Computed values

Compound  Symmetry  System  Functional  Remark  Result
RuZr6TeSe  P-6  -  r²SCAN  -  ΔEf -0.7 eV/atom
UAu2  Cmmm  +1% biaxial strain in the (001) plane  r2SCAN-L  -  magnetic moment per atom 0.0 μ_B/atom
Ti5Co4Ta  P4/mmm  -  SevenNet-0 (machine-learned potential)  doubtful: it relaxed to a cell whose proportions differ from the given one's by over 8%; without LO-TO splitting  highest-frequency Γ mode without LO–TO splitting 221 cm⁻¹
GaSbSe  Cm  -  DD-RSH-CAM  -  computed smallest valence-to-conduction band gap at the same k-point 2.197 eV
Tl2HgSnS4  C2  -  TASK  -  electron band mass 0.54 m0
Sr4Ba2N3H3  C2/m  +1% biaxial strain in the (010) plane  GGA-PBEsol  -  E_strain 0.972 meV atom⁻¹; average in-plane normal stress (+ tensile, − compressive) 0.775 GPa
In5SbAs4  I4/mmm  at 2 GPa  GGA-PBEsol  -  DOS within ~0.2 eV of EF 0.529 states/eV per atom
CaMg5ZnCu  C2/c  -  MACE-MPA-0 (machine-learned potential)  -  G_VRH 15.15 GPa; Hill Young's modulus EH 39.79 GPa; largest normal-mode wavenumber at the simulation cell's Brillouin-zone center 258.7 cm⁻¹; ΔE vs. Imm2 order 1.200 meV atom⁻¹; νH 0.313; speed of sound (longitudinal, polycrystalline) 4.568 km s⁻¹
Al3InAs3P  Amm2  +4.5% shear strain between [100] and [001]  HSE  -  computed smallest valence-to-conduction band gap at the same k-point 1.757 eV; median of the energy distribution of optical transitions 5.210 eV; E_strain 7.833 meV atom⁻¹; σ_shear 2.373 GPa
Co4Al3  I4/mmm  -  GGA-PBEsol  -  ΔEf -0.2 eV/atom
AuCsSe2  P4/mbm  at 1.5 GPa  GGA-PBEsol  -  directional harmonic mean hole mass ⟨1/mh*⟩⁻¹ 0.841 m0
HgNa4P2  R-3m  +1.5% uniaxial strain along [0001], other dimensions held  PBEsol+D3(BJ)  -  electron band mass 0.21 m0